First-principles data

## Ni2GeSi2 [I4/mmm]
MACE-MPA-0 (machine-learned potential) results
remark: doubtful: it relaxed to a cell whose proportions differ from the given one's by over 8%
B0: 119 GPa

## PbGe7 [#121]
GFN1-xTB (tight binding) results
B0: 65 GPa

## ordered Sc0.75In0.25N [#221]
MACE-MPA-0 (machine-learned potential) results
B0: 190 GPa

## NaCl-type scandium bismuthide
PET-OMat-S (machine-learned potential) results
B0: 57 GPa

## body-centered cubic tungsten
DFT-PBE results
B0: 305 GPa
measured: bulk modulus 300 GPa (single crystal, from elastic constants)

## 6H-silicon carbide [#186]
GFN1-xTB (tight binding) results
B0: 204 GPa
measured: bulk modulus 218.4 GPa (6H, pressure derivative fixed at 4.19, XRD)

## TiW3C2 [P63/mmc]
SevenNet-0 (machine-learned potential) results
B0: 173 GPa

## tausonite (STO)
r2SCAN+rVV10 results
B0: 194 GPa
measured: bulk modulus 174 GPa (cubic perovskite, adiabatic)

## NaK5Te3 [#189]
SevenNet-0 (machine-learned potential) results
B0: 18 GPa

## perovskite barium stannate
PET-OMAD-S (machine-learned potential) results
B0: 146 GPa
measured: bulk modulus 145.87 GPa (cubic, ceramic, 298 K, about 95% dense, derived from measured E and G)

## L12 FePt3 [#221]
PET-OMat-S (machine-learned potential) results
remark: not the ground state
B0: 205 GPa

## Hf3Nb4C3N4 [Cm]
SevenNet-l3i5 (machine-learned potential) results
B0: 256 GPa